Calculated properties

Compound & Case & Method & Remark & Result \\
\hline
isolated neutral Ni–Kr atom pair & lowest electronic state found, spin-unrestricted & scalar-relativistic MP2 & unlike r2SCAN's & N↑ − N↓ at 0.5 Å separation 0.00 \\
isolated neutral Rh–Ir atom pair & lowest electronic state found, spin-unrestricted & scalar-relativistic CCSD(T) & unlike r2SCAN's & N↑ − N↓ at 1.2 Å separation 0.00; N↑ − N↓ at 2 Å separation 2 \\
isolated neutral Nb–Cs atom pair & lowest electronic state found, spin-unrestricted & scalar-relativistic LDA & unlike r2SCAN's & N↑ − N↓ at 1 Å separation 0.00; N↑ − N↓ at 2.2 Å separation 4 \\
isolated neutral Mg–Fe atom pair & lowest electronic state found, spin-unrestricted & scalar-relativistic Hartree-Fock & unlike r2SCAN's & N↑ − N↓ at 2.2 Å separation 6; N↑ − N↓ at 2.4 Å separation 6 \\
isolated neutral He–As atom pair & lowest electronic state found, spin-unrestricted & scalar-relativistic r2SCAN & - & N↑ − N↓ at 0.3 Å separation 1; N↑ − N↓ at 0.35 Å separation 1; N↑ − N↓ at 0.4 Å separation 1; N↑ − N↓ at 0.45 Å separation 1; N↑ − N↓ at 0.5 Å separation 1; N↑ − N↓ at 0.6 Å separation 1 \\
isolated neutral Zr–In atom pair & lowest electronic state found, spin-unrestricted & scalar-relativistic ωB97M-V & unlike r2SCAN's & N↑ − N↓ at 2.6 Å separation 3 \\
an isolated pair of neutral Ne and Cd atoms & lowest electronic state found, spin-unrestricted & scalar-relativistic r2SCAN & - & N↑ − N↓ at 1.8 Å separation 0.00; N↑ − N↓ at 2 Å separation 0.00; N↑ − N↓ at 2.2 Å separation 0.00; N↑ − N↓ at 2.4 Å separation 0.00; N↑ − N↓ at 2.6 Å separation 0.00; N↑ − N↓ at 2.8 Å separation 0.00 \\
an isolated pair of neutral Co and Tc atoms & lowest electronic state found, spin-unrestricted & scalar-relativistic r2SCAN & - & N↑ − N↓ at 0.6 Å separation 4; N↑ − N↓ at 0.7 Å separation 4; N↑ − N↓ at 0.8 Å separation 4; N↑ − N↓ at 0.9 Å separation 4; N↑ − N↓ at 1 Å separation 2; N↑ − N↓ at 1.1 Å separation 2 \\
isolated neutral He–Sr atom pair & lowest electronic state found, spin-unrestricted & scalar-relativistic MP2 & unlike r2SCAN's & N↑ − N↓ at 0.5 Å separation 0.00 \\
isolated neutral S–Ru atom pair & lowest electronic state found, spin-unrestricted & scalar-relativistic MP2 & unlike r2SCAN's & N↑ − N↓ at 1.2 Å separation 0.00; N↑ − N↓ at 1.6 Å separation 0.00 \\
an isolated pair of neutral I and Tl atoms & lowest electronic state found, spin-unrestricted & scalar-relativistic r2SCAN & - & N↑ − N↓ at 0.4 Å separation 4; N↑ − N↓ at 0.45 Å separation 4; N↑ − N↓ at 0.5 Å separation 2; N↑ − N↓ at 0.6 Å separation 4; N↑ − N↓ at 0.7 Å separation 2; N↑ − N↓ at 0.8 Å separation 4 \\
isolated neutral In–Ta atom pair & lowest electronic state found, spin-unrestricted & scalar-relativistic r2SCAN & - & N↑ − N↓ at 1 Å separation 4; N↑ − N↓ at 1.1 Å separation 4; N↑ − N↓ at 1.2 Å separation 4; N↑ − N↓ at 1.3 Å separation 4; N↑ − N↓ at 1.4 Å separation 4; N↑ − N↓ at 1.5 Å separation 4 \\
an isolated pair of neutral As and Cd atoms & lowest electronic state found, spin-unrestricted & scalar-relativistic r2SCAN & - & N↑ − N↓ at 1.4 Å separation 1; N↑ − N↓ at 1.5 Å separation 1; N↑ − N↓ at 1.6 Å separation 1; N↑ − N↓ at 1.8 Å separation 1; N↑ − N↓ at 2 Å separation 1; N↑ − N↓ at 2.2 Å separation 1 \\
isolated neutral Nb–Cd atom pair & lowest electronic state found, spin-unrestricted & scalar-relativistic LDA & unlike r2SCAN's & N↑ − N↓ at 0.3 Å separation 3; N↑ − N↓ at 0.35 Å separation 3; N↑ − N↓ at 0.8 Å separation 3 \\
isolated neutral Cl–I atom pair & lowest electronic state found, spin-unrestricted & scalar-relativistic r2SCAN & - & N↑ − N↓ at 1.3 Å separation 0.00; N↑ − N↓ at 1.4 Å separation 0.00; N↑ − N↓ at 1.5 Å separation 0.00; N↑ − N↓ at 1.6 Å separation 0.00; N↑ − N↓ at 1.8 Å separation 0.00; N↑ − N↓ at 2 Å separation 0.00 \\
an isolated pair of neutral Rb and Xe atoms & lowest electronic state found, spin-unrestricted & scalar-relativistic r2SCAN & - & N↑ − N↓ at 0.3 Å separation 1; N↑ − N↓ at 0.35 Å separation 1; N↑ − N↓ at 0.4 Å separation 1; N↑ − N↓ at 0.45 Å separation 1; N↑ − N↓ at 0.5 Å separation 5; N↑ − N↓ at 0.6 Å separation 3 \\
isolated neutral Ca–Xe atom pair & lowest electronic state found, spin-unrestricted & scalar-relativistic r2SCAN & spin-contaminated, so the true ground state's may differ & N↑ − N↓ at 0.3 Å separation 2; N↑ − N↓ at 1.3 Å separation 0.00 \\
isolated neutral Na–Sr atom pair & lowest electronic state found, spin-unrestricted & scalar-relativistic r2SCAN & - & N↑ − N↓ at 1.8 Å separation 1; N↑ − N↓ at 2 Å separation 1; N↑ − N↓ at 2.2 Å separation 1; N↑ − N↓ at 2.4 Å separation 1; N↑ − N↓ at 2.6 Å separation 1; N↑ − N↓ at 2.8 Å separation 1 \\
isolated neutral Cr–Pt atom pair & lowest electronic state found, spin-unrestricted & scalar-relativistic r2SCAN & - & N↑ − N↓ at 0.7 Å separation 4; N↑ − N↓ at 0.8 Å separation 4; N↑ − N↓ at 0.9 Å separation 4; N↑ − N↓ at 1 Å separation 4; N↑ − N↓ at 1.1 Å separation 4; N↑ − N↓ at 1.2 Å separation 4 \\
isolated neutral Ar–Rb atom pair & lowest electronic state found, spin-unrestricted & scalar-relativistic Hartree-Fock & unlike r2SCAN's & N↑ − N↓ at 0.9 Å separation 3 \\
isolated neutral Sb–Hf atom pair & lowest electronic state found, spin-unrestricted & scalar-relativistic r2SCAN & - & N↑ − N↓ at 0.9 Å separation 1; N↑ − N↓ at 1 Å separation 1; N↑ − N↓ at 1.1 Å separation 3; N↑ − N↓ at 1.2 Å separation 3; N↑ − N↓ at 1.3 Å separation 3; N↑ − N↓ at 1.4 Å separation 3 \\
an isolated pair of neutral Ga and Se atoms & lowest electronic state found, spin-unrestricted & scalar-relativistic r2SCAN & - & N↑ − N↓ at 1.2 Å separation 1; N↑ − N↓ at 1.3 Å separation 1; N↑ − N↓ at 1.4 Å separation 1; N↑ − N↓ at 1.5 Å separation 1; N↑ − N↓ at 1.6 Å separation 1; N↑ − N↓ at 1.8 Å separation 1 \\
isolated neutral O–V atom pair & lowest electronic state found, spin-unrestricted & scalar-relativistic r2SCAN & - & N↑ − N↓ at 0.9 Å separation 3; N↑ − N↓ at 1 Å separation 3; N↑ − N↓ at 1.1 Å separation 3; N↑ − N↓ at 1.2 Å separation 3; N↑ − N↓ at 1.3 Å separation 3; N↑ − N↓ at 1.4 Å separation 3 \\
an isolated pair of neutral Ar and Br atoms & lowest electronic state found, spin-unrestricted & scalar-relativistic r2SCAN & - & N↑ − N↓ at 3 Å separation 1 \\